DFT results

At the LDA (VWN) level, VSSe (P-6m2) (-2% biaxial strain in the (0001) plane) shows a magnetic moment per atom of 0.00 μB per atom.